* MgTaAu₆ [P4/mmm]: BLYP V/N 19 Å3/atom
* Co₅Cu [P2/m], -3% biaxial strain in the (010) plane: MEAM (force field) V/N 11 Å3/atom
* Ba₃ZnN₂O [P4/mmm]: optB88-vdW (remark: doubtful) directionally averaged hole effective mass (harmonic mean) 0.599 m_0
* ordered Be₃Cd₀.₅Hg₀.₅Se₄ [F4̄3m], on the lattice of Be6CdHgS8: HSE06 hybrid DFT energy at which optical absorption first reaches 10 per micrometre 4.185 eV, power reflection coefficient at 589 nm 19.46 %, refractive index at 589 nm 2.579, k (589 nm) 0.000, refractive index at 193 nm 3.502, k (193 nm) 1.225
* HgGa₂Te₂Se₂ [P1]: PBEsol+D3 CBM effective mass 0.09 m_0
* LaPbBi2 [P4/mmm]: DFT (PBEsol) formation energy -0.6 eV/atom
* NbNi₄ [I4/m]: DFT (PBEsol) V/N 12 Å3/atom
* CoIn₃Ni₄ [P4/mmm]: DFT (PBEsol) near-Fermi-level density of states (DOS, window half-width ≈ 0.2 eV) 0.786 states/eV per atom, spin polarisation near the Fermi level -41.90 %, largest on-site spin moment 1.625 μ_B
* MgZn3Se3Te [Imm2]: DFT (PBEsol) formation energy -0.7 eV/atom
* tungstenite (WS₂) [P6₃/mmc], +2.4% shear strain between [1-100] and [0001]: HSE06+D3 ⟨d_NN⟩ 2.390 Å, smallest first-neighbour distance of tungsten 2.390 Å, maximum first-shell bond length around tungsten 2.392 Å
* ordered Hf₃Al₀.₅Ga₀.₅ [P6̄m2]: SevenNet-0 (machine-learned potential) V/N 20 Å3/atom
* Al₂W₅ [R3̄m]: DFT (PBEsol) bulk modulus B_0 226 GPa
* Ni₈CuAg [P4/m]: PBEsol+DMFT largest local d moment surviving at long times in the paramagnet 0.347 μ_B, maximum short-time (τ = 0) d-shell moment 1.027 μ_B, quasiparticle mass enhancement factor m*/m_b 2.454
* W₂Ru₇Co₃ [Pm]: DFT (PBEsol) ⟨d_NN⟩ (W site, 12-fold coordination) 2.651 Å
* In₄P₂BiSb [Pmm2], -1% uniaxial strain along [100]: MACE-MPA-0+D3(BJ) (machine-learned potential) E(ε) − E(0) 0.365 meV/atom, uniaxial stress (tension positive) -0.377 GPa
* NiCr₂SnO₆ [R3], +1.5% biaxial strain in the (11-20) plane, other dimensions held: rigid-ion Morse (force field) E(ε) − E(0) 6.600 meV/atom, average in-plane stress (tensile positive) 6.486 GPa
* Rb2NaSmCl6 [Fm-3m]: r2SCAN meta-GGA V/N 31 Å3/atom
* Co₃GaAl₂In [C2/m]: DFT (PBEsol) smallest first-neighbour distance of gallium 2.444 Å, maximum first-shell bond length around gallium 2.520 Å
* Ni₆Ga₂Cd [C2/m]: r2SCAN meta-GGA ⟨d_NN⟩ (Cd site, 10-fold coordination) 2.571 Å
* Nb₄RuCo₄Ni [P4/mmm]: DFT-LDA (remark: doubtful) net spin moment 0.1 μ_B/atom
* SrMg₂Au₂Pb₂ [R3̄m]: rSCAN (remark: doubtful: it includes the strain energy of another functional's geometry) formation energy -0.5 eV/atom
* Ta₂Co [I4/mcm], -1.6% uniaxial strain along [001]: r2SCAN meta-GGA E(ε) − E(0) 3.863 meV/atom, uniaxial stress (tension positive) -5.092 GPa
* C₂H₆Hg₂O₆Te₂ [C2/c], at 6 GPa: r2SCAN+D3(BJ) V/N 10 Å3/atom
* Zr3AlSe [Cmcm], on the lattice of Zr3AlS: OFR2 near-Fermi-level density of states (DOS, window half-width ≈ 0.2 eV) 0.758 states/eV per atom